Calculated properties

According to HISS, an N vacancy decorated with 2 H atoms in the interfacial region of Si3N4 on the polar faces of GaN (1.4 Å from the Si3N4/Ga-face GaN(0001) interface (interface 1), on the GaN side) (remark: one site in one model; a metastable level in HSE06; its depth differs with its charge; the same calculation in HSE06 missed its lab check) has a Fermi level position above the GaN VBM where the stable charge state changes between 0 and -1 of 3.75 eV.

At the TASK level, C on N's site with added H near the interface of Al2O3 on GaN(0001) (6.1 Å from the Al2O3/N-face GaN(000-1) interface (interface 2), on the GaN side) (remark: one site in one model; one charge is only metastable; the passivant doesn't stay bonded at the defect; the same calculation in HSE06 missed its lab check) shows a Fermi level position above the GaN VBM where the stable charge state changes between +1 and 0 of -0.78 eV.